Computed values

Task: estimate the r2SCAN+rVV10 result for Li substituting for Zn (Li_Zn) in MgO4SiZn in Imma (1 in 4) (remark: doubtful: the moment doesn't fit the electron count, so bands are partly filled on this k-mesh).
Answer: total magnetic moment per cell 0.820 Bohr magnetons and max. atomic spin moment ms 0.088 Bohr magnetons